Computed values

Crystal & System & Theory & Remark & Peak binding force on the escaping fragment [eV/Å] & Height gained by the departing fragment at the maximum pull-back force [Å] \\
\hline
AlN(0001), with NH2 on three in four of the top Al atoms and NH3 on the rest, then modified (NH2 replaced by F: 1.0 per nm²) & recoil ejection of AlF from the surface, kick along the outward normal to the group AlF as a whole, which has 3 Al-N bonds to the surface and whose Al lies 2.52 Å below the highest atom, 1.00 nm² cell at 0 K, one trajectory after a recoil of 15.69 eV, the departing fragment being the kicked atoms with any ligands that hung on them, less any that have broken away & r2SCAN molecular dynamics & may be off, as the trajectory didn't conserve energy well & 7.70 & 1.20 \\
initially bare amorphous InGaZnO4, then modified (added HF: 7.7 per nm²) & recoil ejection of InF from the surface, kick along the outward normal to the group InF as a whole, which has 3 In-O and 2 In-F bonds to the surface and whose In lies 1.80 Å below the highest atom, 1.16 nm² cell at 0 K, one trajectory after a recoil of 8.361 eV, the departing fragment being the kicked atoms with any ligands that hung on them, less any that have broken away & r2SCAN molecular dynamics & may be off, as the trajectory didn't conserve energy well; a learned potential made the glass & 5.06 & 1.27 \\
initially unterminated α-Al2O3(0001) carrying O-to-2 F replacements at 7.3 per nm² & recoil ejection of AlF from the surface, kick along the outward normal to the group AlF as a whole with ligands that it shared with its neighbours, which has 2 Al-O, 3 Al-F and 1 F-Al bonds to the surface and whose Al lies 1.30 Å below the highest atom, 1.37 nm² cell at 0 K, one trajectory after a recoil of 8.921 eV, the departing fragment being the kicked atoms with any ligands that hung on them, less any that have broken away & r2SCAN molecular dynamics & may be off, as the trajectory didn't conserve energy well & 5.38 & 0.43 \\